(2×1) reconstruction of clean Si(001), band of the rock of SiH3 bonded to Si (2 modes per cell) at the reacting site after the step Si2H6(g) → Si2H5* + H* (at neighbouring atoms of two dimers in one row (bare Si and bare Ge)), 2.4 nm² cell
functional: GGA-PBEsol
remark: the product may have lower forms
harmonic wavenumber (intensity-weighted mean): 460 cm-1

m-HfO₂, (Cuᵢ–Si_Hf) defect complex, charge -1, C1 symmetry, local vibrational mode: the 2nd highest of 2, mainly a stretch of O-Si
functional: PBEsol at r²SCAN's lattice
remark: its lab check passed, but had no case like this; may lie within the host's longitudinal optical band
harmonic wavenumber: 803 cm-1

amorphous SiO₂ with a surface OH density of 4.1 nm⁻², band of the antisymmetric Hf-Cl stretch of Cl bonded to Hf (one mode per cell) at the reacting site before the step O-H* + O-HfCl3* → (O)2HfCl2* + HCl (earlier: HfCl4 binds at O-H and loses Cl as HCl), 1.5 nm² cell
functional: r²SCAN+rVV10
remark: such values missed their lab check in r2SCAN+rVV10; one small patch, and a learned potential made the glass; less sure, as it couples to atoms that were held
harmonic wavenumber: 328 cm-1
harmonic wavenumber with D in place of H: 323 cm-1

beta-Si₃N₄, (O_N–C_N) defect complex, charge 0, Cs symmetry, local vibrational mode: the only one, mainly a stretch of Si-C
functional: r²SCAN
harmonic wavenumber: 1197 cm-1
harmonic wavenumber (¹³C in place of ¹²C at the defect's C): 1162 cm-1
harmonic wavenumber (³⁰Si in place of ²⁸Si at a Si 1.71 Å from the defect's C): 1192 cm-1

alpha-Al₂O₃ (R3̄c), (V_Al–C_Al) defect complex, charge -3, C3 symmetry, local vibrational mode: the 2nd highest of 2
functional: PBEsol at r²SCAN's lattice
remark: its lab check passed, but had no case like this
harmonic wavenumber: 946 cm-1

(110)-oriented germanium with hydrogen surface termination outside the reaction site, band of the rock of SiH3 bonded to Si (2 modes per cell) at the reacting site after the step Si2H6(g) → Si2H5* + H* (at two bonded surface atoms (bare Ge and bare Ge)), 1.4 nm² cell
functional: r²SCAN+rVV10
remark: the product may have lower forms
harmonic wavenumber (intensity-weighted mean): 498 cm-1
harmonic wavenumber with D in place of H: 371 cm-1

hydrogen-covered (100) face of Si₀.₅Ge₀.₅ (2×1 phase, one H bound to each dimer atom), band of the Ge-H stretch of GeH bonded to Ge and two Si (one mode per cell) at the reacting site before the step Si-H* + HfCl4 → Si-HfCl3* + HCl, 1.2 nm² cell
functional: GGA-PBEsol
remark: one random arrangement of the alloy
harmonic wavenumber: 2008 cm-1

4H-SiC, (Hᵢ–V_C) defect complex, 4H polytype, charge -1, C1 symmetry, local vibrational mode: the highest of 2, an asymmetric Si-H-Si stretch
functional: RPBE at r²SCAN's lattice
remark: rough, as the stretch pulls hard on its neighbours
harmonic wavenumber (96-site cell): 1608 cm-1